Calculated properties

Within rev-vdW-DF2, NH$_{2}$ adsorbed on a Ru(0001) slab already carrying 3.1 Me-amd per nm² (1.59 nm² cell, Me-amd: N,N'-dimethylacetamidinate) is found to have a net atoms-in-molecules (AIM) charge of the adsorbate of -0.39 e, an adsorption-induced work function change of 0.01 eV and a highest harmonic vibrational frequency of the adsorbate of 3402 cm⁻¹.